formula & symmetry & case & functional & remark & formation energy from the elements [eV/atom] & measured \\
\hline
Nb2Sn3S2Se8 & P3m1 & - & rev-vdW-DF2 & - & -0.53 & - \\
B13P2 & R-3m & - & LDA & - & 0.10 & formation enthalpy -167 kJ/mol, or -0.115 eV/atom (298 K) \\
La2YScO6 & P-6m2 & - & GGA-PBEsol & - & -3.31 & - \\
TaTi2Si2C5 & P3m1 & - & HSE & - & -0.10 & - \\
Ga4N2PAs & P3m1 & - & GGA-PBEsol & - & -0.18 & - \\
Sn2HfS6 & - & 2D slab & HSE & doubtful: it includes the strain energy of another functional's geometry & -0.82 & - \\
PdCu2Cd2 & R-3m & - & LDA & - & -0.06 & - \\
Ir2Pd2CoNi3Si4 & Pmm2 & - & BEEF-vdW & doubtful: it includes the strain energy of another functional's geometry & -0.53 & - \\
Mo2Ta2S3Te5 & P3m1 & - & rVV10 & - & -0.45 & - \\
YRuIr & Imma & - & GGA-PBEsol & - & -0.55 & - \\
TiTaW3 & Fmm2 & - & r²SCAN & - & -0.03 & - \\
Mn2CoPt & P4/mmm & - & PET-OMat-S (machine-learned potential) & - & -0.18 & - \\